amorphous indium gallium zinc oxide with an atomic ratio of In:Ga:Zn = 2:3:1, O atom (bonded to 2 In and 1 Ga; 2.51 Å from the defect) at interstitial H (charge +1; as a hydroxyl; nearest metals Ga at 2.4 Å, Ga at 2.7 Å, Ga at 2.7 Å, Ga at 3.4 Å and In at 3.5 Å) | HSE06 on r²SCAN geometries (remark: such values missed their lab check; a learned potential made the glass) | NQCC C_Q for ¹⁷O: 6.63 MHz
amorphous In-Ga oxide (In:Ga = 3:1), O atom (bonded to 3 In and 1 Ga; 2.95 Å from the defect) at an O vacancy (charge 0; the missing O was bonded to 4 In; nearest metals In at 1.7 Å, In at 2.3 Å, In at 2.6 Å, In at 2.7 Å and Ga at 2.9 Å) | LAK on r²SCAN geometries (remark: such values missed their lab check; a learned potential made the glass; it may ionize in a larger cell) | NQCC C_Q for ¹⁷O: -3.07 MHz